According to HSE06, a (11$\bar{2}$0)-oriented surface of MgLaNi$_2$Ga$_2$ [P$\bar{3}$m1] (film 4.2 angstroms in thickness) has a vacuum work function of 3.62 eV.